Calculated properties

When Tb(HCO2)3 (R3m) is calculated with r2SCAN shifted to the HSE06 gap (remark: 4f levels left out), the photon energy at which the direct absorption coefficient reaches 1 μm⁻¹ is 6.12 eV, the theoretical absorption onset relative to the band gap is 0.24 eV, the photon energy at which the direct absorption coefficient reaches 10 μm⁻¹ is 7.01 eV, the 589 nm absorption coefficient due to k-conserving transitions is 0.00 per μm and the ideal solar cell efficiency for a 0.5 μm thick absorber with direct absorption only is 0.0 %.

We ran r2SCAN+U on K2NaVOF5 (I4mm) and found that its hole eff. mass (ab plane) is 9.3 m_0.